DFT results

Crystal  Symmetry  System  Theory  Work function [eV]
ZrTiN2  R-3m  (10-14) surface  DFT (r2SCAN)  2.36
BiTeSe4  P2/m  (20-1) surface  r2SCAN+D3  4.88